Computed values

crystal	space group	case	functional	remark	defect formation energy [eV]
La3Te2S	P-3m1	neutral S vacancy, 24-atom cell, from the pure elements	PBEsol	-	5.0
TaCl3Br	Immm	neutral Br vacancy, 30-atom cell, from the pure elements	r2SCAN+D3(BJ)-ATM	doubtful: it includes the strain energy of another functional's geometry	3.9
TaNbMo2S8	Pmm2	neutral Mo vacancy (site 1 of 2), 24-atom cell, from the pure elements	OFR2	doubtful: it includes the strain energy of another functional's geometry	6.5
In₇PAs₄Sb₂	R3m, no. 160	As_In× defect (site 3 of 7), 42-atom supercell, referenced to the pure elements	r²SCAN	-	1.4
YZnGa₂	P4/mmm, no. 123	Zn_Ga× defect, 32-atom supercell, referenced to the pure elements	HSE06	doubtful: it includes the strain energy of another functional's geometry	0.4
Ba₂Au₃Cu	Fmmm, no. 69	Hᵢ× defect, 36-atom supercell, referenced to the pure elements	MACE-MPA-0 (machine-learned potential)	-	-0.1
Mg7TiH16	Fm-3m	neutral Mg vacancy (site 2 of 2), 24-atom cell, from the pure elements	SevenNet-0 (machine-learned potential)	-	0.7
Ti₆PdSb₂	P31m, no. 157	Va_Ti× defect (13-fold site), 27-atom supercell, referenced to the pure elements	r²SCAN	-	2.2
Fr₂PtH₄	I4/mmm, no. 139	Va_Pt× defect, 28-atom supercell, referenced to the pure elements	PBEsol	-	4.4
Mg₃Pd₁₂Ag	P4/mmm, no. 123	Va_Pd× defect (site 2 of 5), 32-atom supercell, referenced to the pure elements	r2SCAN+D3(BJ)-ATM	-	1.2
ordered Hf₀.₈Ti₀.₂S₂	P3̄m1, no. 164	Sᵢ× defect, 45-atom supercell, referenced to the pure elements	r2SCAN+D3(BJ)	-	1.5
BiSb₅SeTe₈	P1, no. 1	Va_Te× defect (site 8 of 8), 30-atom supercell, referenced to the pure elements	SCAN+rVV10	doubtful: it includes the strain energy of another functional's geometry	1.8